{"compound": "Ga5AlP4As2", "space_group": "No. 8", "method": "PBE", "remark": "doubtful: it includes the strain energy of another functional's geometry", "formation energy per atom [eV atom⁻¹]": -0.40}
{"compound": "Hf2ZrTiO8", "space_group": "No. 111", "method": "PBEsol", "formation energy per atom [eV atom⁻¹]": -3.50}
{"compound": "NiSi", "space_group": "No. 194", "experimental value": "NiSi (Pnma): formation enthalpy -89.6 kJ/mol (298 K)", "method": "r2SCAN", "formation energy per atom [eV atom⁻¹]": 0.03}
{"compound": "inverse perovskite LiSrH3", "method": "PBE", "formation energy per atom [eV atom⁻¹]": -0.53}